First-principles data

Ca3N3Nb (space group Cmcm), neutral Ca vacancy defect (Vac_Ca) (4-fold site), 28-site supercell; r²SCAN+D3(BJ) (remark: doubtful: the moment doesn't fit the electron count, so bands are partly filled on this k-mesh); total spin magnetic moment of the cell: 0.667 μ_B; maximum atom-resolved spin moment: 0.078 μ_B
Sc3Pd2In4 (space group P3), Hf substituting for Sc, 1 in 9; rMS-RPBEl; mean density of states in a window of roughly ±0.4 eV centred on EF: 0.407 states/eV per atom
Zn2TiO4 (space group P4322), Sn substituting for Zn (6-fold site), 1 in 8; DFT (LDA) (remark: doubtful: it includes the strain energy of another functional's geometry); energy of substitution: 2.01 eV
Br2ClRb (space group Cm), (010) face, d_slab = 7.7 Å; DFT (LDA); electron affinity (EA): 4.17 eV
Cd2HgSe2Te (space group Cm), neutral Te on the Se site (Te_Se) (next to 3 Cd and 1 Hg), 36-site supercell; hybrid DFT (HSE06); computed maximum bandgap in the neighbourhood of the Fermi energy: 0.799 eV; computed energy gap between occupied and unoccupied states: 0.799 eV
CSi2 (space group I4_1/amd); DFT (r2SCAN); mean density of states in a window of roughly ±0.2 eV centred on EF: 0.143 states/eV per atom
L12 Pt3Sn (space group Pm-3m), (111) surface, 4.6 Å film; DFT (r2SCAN); mean density of states in a window of roughly ±0.2 eV centred on EF: 1.002 states/eV per atom
Cu3O4Y (space group Pm-3n), substitutional P impurity at the O site (P_O), 1 of 16 replaced; v2-sregTM; mean density of states in a window of roughly ±0.4 eV centred on EF: 0.388 states/eV per atom
Pd8Au2Te (space group C2/m), (100) surface, 13.7 Å film; BLYP (remark: doubtful: it includes the strain energy of another functional's geometry); γ_surf: 0.99 J/m²
Co6Ge2Si (space group P-62m); optPBE-vdW; mean density of states in a window of roughly ±0.4 eV centred on EF: 1.307 states/eV per atom; spin polarization near the Fermi level: -56.99 %; maximum atom-resolved spin moment: 0.995 μ_B
La6PtSe5 (space group C2/m), substitutional Sr impurity at the La site (Sr_La) (site 1 of 2), 1 of 18 replaced; DFT-PBEsol; energy of substitution: 0.34 eV
As2In7P4Sb (space group Cm), neutral In on the P site (In_P) (site 4 of 4), 42-site supercell; DFT (r2SCAN) (remark: doubtful: the moment doesn't fit the electron count, so bands are partly filled on this k-mesh); total spin magnetic moment of the cell: 1.75 μ_B; maximum atom-resolved spin moment: 0.210 μ_B
Al21Si2P10As9 (space group P1), close pair; PET-MAD-S 1.6 (machine-learned potential); pair interaction energy E_int (negative values indicate attraction): 0.041 eV
Bi (space group P6_3/mmc), (11-20) face, d_slab = 10.7 Å; GAM (remark: doubtful); mean density of states in a window of roughly ±0.2 eV centred on EF: 0.043 states/eV per atom
BiSe6Sn5 (space group C2/m); DFT (LDA); mean density of states in a window of roughly ±0.4 eV centred on EF: 0.298 states/eV per atom
Be2CuGaTe4 (space group I-42m), Pd substituting for Cu, 1 in 4; DFT-PBEsol (remark: doubtful); total spin magnetic moment of the cell: 0.194 μ_B; maximum atom-resolved spin moment: 0.065 μ_B
HfPt4Se9Te (space group P3m1), neutral Pt vacancy defect (Vac_Pt) (site 2 of 4), 45-site supercell; r²SCAN+D3(BJ)-ATM; mean density of states in a window of roughly ±0.4 eV centred on EF: 0.276 states/eV per atom
Hf5N6Y (space group C2/m), (010) face, d_slab = 4.8 Å; hybrid DFT (HSE06); mean density of states in a window of roughly ±0.2 eV centred on EF: 0.502 states/eV per atom
Bi2InPd7Te2 (space group I4/mmm), neutral In on the Te site (In_Te), 24-site supercell; hybrid DFT (HSE06); mean density of states in a window of roughly ±0.4 eV centred on EF: 0.309 states/eV per atom
F6Rb2Rh (space group P-3m1), neutral Li interstitial defect (Li_i), 27-site supercell; r²SCAN+rVV10; total spin magnetic moment of the cell: 2 μ_B; maximum atom-resolved spin moment: 0.637 μ_B
Zr2TiSe6, sheet; hybrid DFT (HSE06); ionization potential: 5.98 eV
Al2CoNi2Pt (space group P4mm); PBEsol+DMFT; largest screened d-shell local moment in the paramagnetic phase: 0.649 μ_B; instantaneous d-shell moment (maximum over sites): 1.506 μ_B; ratio of the quasiparticle effective mass to the band mass: 1.702
chalcopyrite AgGaSe2; MACE-MPA-0 (machine-learned potential); bulk modulus B0: 46 GPa; vs expt.: bulk modulus 59.8 GPa (chalcopyrite)
Ga2Mn2Si, slab cut parallel to the (0001) plane, thickness ≈ 10 Å, indices referred to the ordered cell, Pb substituted for the outermost Ga; DFT-PBEsol; ⟨dNN⟩: 2.486 Å; height difference Δz between the highest and lowest atoms: 9.841 Å; nearest-neighbor distance between a substituted site and the rest of the film: 2.975 Å